Computed values

Task: estimate the PBEsol result for gallium arsenide (space group F-43m, cubic) (in compression along [100], other stresses relaxed).
Answer: compressive Cauchy stress at a compressive strain of 0.8% 0.62 GPa, compressive Cauchy stress at a compressive strain of 2% 1.52 GPa, compressive Cauchy stress at a compressive strain of 4% 2.91 GPa, compressive Cauchy stress at a compressive strain of 6% 4.19 GPa, compressive Cauchy stress at a compressive strain of 8% 5.27 GPa and compressive Cauchy stress at a compressive strain of 10% 6.20 GPa

Task: estimate the r²SCAN+rVV10 result for a pair of adjacent S vacancies in the same plane of a freestanding puckered SnS monolayer (remark: the same atoms are lower as another defect; such values missed their lab check).
Answer: ε(0/-1) − Ev 1.40 eV, Ec − ε(0/-1) 0.47 eV and (0/-1) transition level referenced to vacuum -3.55 eV

Task: estimate the optB88-vdW on rev-vdW-DF2 geometries result for an ordered monolayer of the sulfonic acid C18H38O3S (R-SO3H → RSO3* + ½ H2, R = octadecyl) on bare (110)-oriented molybdenum surface (4.77 molecules per nm², 1 per cell) (remark: not checked against measurements; noisy by about 0.05 eV).
Answer: bare-substrate work function 4.85 eV

Q: What does DD-r²SCAN give for Ga_Hf in HZO (space group Pc, monoclinic) (net spin 0 μB at charge -1 and 1 μB at charge -2) (remark: one charge is never the lowest (negative U); the host itself traps this carrier about as well)?
A: The ε(-1/-2) − Ev is 5.90 eV and the Ec − ε(-1/-2) is 0.43 eV.

Task: estimate the PBE0-D3(BJ) on r²SCAN+rVV10 geometries result for the reaction Al-O + HBr → Al-Br + H-O of one molecule with one Al-O bond in amorphous phase of Al2O3 (at one 1.74 Å bond picked as typical, with the attacked Al bonded to 4 O, and the leaving O to 3 Al at angles of 114° and 116° to the bond) (remark: barely checked against measurements; a learned potential made the glass; other bonds change too; probably about 0.2 eV too low, to judge by coupled cluster on molecules; the search is unsure in glasses with a metal; the highest of 2 saddles; includes the molecule's move from another atom, where it may react more easily; the attacked bond doesn't fully break; a higher saddle may lie on the way; the search may have missed a lower form).
Answer: activation energy relative to the molecule's lowest-energy state next to the bond 1.13 eV

Q: What does r²SCAN+rVV10 give for individual Zn atom on a free-standing 1H-MoSe2 membrane with a defect cut from its upper face by removing one Mo and three Se atoms bonded to it (at the transition state for passing through)?
A: The Δz from the sheet mid-plane (positive upward) is -0.40 Å, the Bader charge on the Zn atom is 0.56 e, the Hirshfeld spin moment of Zn is 0.00 μB, the net spin moment is 0 μB, the shortest zinc–selenium distance is 2.32 Å and the distortion energy of the sheet is 1.01 eV.

Task: estimate the rev-vdW-DF2 result for the CHCHCCH + O → CHCCHC + OH reaction with all species adsorbed on Ru(10-15).
Answer: stretched C-H bond length in the TS geometry (bond breaking) 1.43 Å, hydrogen-oxygen distance in the activated complex (bond being formed) 1.28 Å, absolute value of the transition-state imaginary frequency, frozen slab 1657 cm-1, net Bader charge on the adsorbate in the activated complex -1.66 e and E_ZPE(TS) − E_ZPE(IS) -0.12 eV

Task: estimate the RPBE on r²SCAN geometries result for the (111) intrinsic stacking fault in a random fcc Ir0.5Pt0.5 alloy (without segregation) (remark: the same calculation in r2SCAN missed its lab check).
Answer: stacking fault energy 309 mJ/m²